formula, symmetry, case, method, remark, E_surf [J m⁻²]
intermetallic ZrAgAl, No. 194, "(11-20) slab, slab thickness = 9.1 Å", rev-vdW-DF2, doubtful: it includes the strain energy of another functional's geometry, 1.65
Cd₂Zn₃S₂Se₃, No. 160, "(11-20) slab, slab thickness = 8.0 Å", r²SCAN, -, 0.37
ordered In₀.₅Ga₀.₅P, No. 166, "(11-20) slab, slab thickness = 8.0 Å", MACE-MPA-0 (machine-learned potential), -, 0.55
intermetallic CoPdAu₂Sn₄, No. 12, "(010) slab, slab thickness = 6.2 Å", GGA-PBEsol, -, 1.05
YNbAsO, No. 129, "(100) slab, slab thickness = 3.9 Å", HSE, doubtful: it includes the strain energy of another functional's geometry, 1.36
intermetallic Nb₄Ni, No. 69, "(010) slab, slab thickness = 4.3 Å", GGA-PBEsol, -, 2.37
Sc₂PBi, No. 194, "(11-20) slab, slab thickness = 9.4 Å", GGA-PBEsol, -, 1.25
NaBeP (sodium beryllium phosphide), No. 194, "(11-20) slab, slab thickness = 3.7 Å", HSE, -, 0.85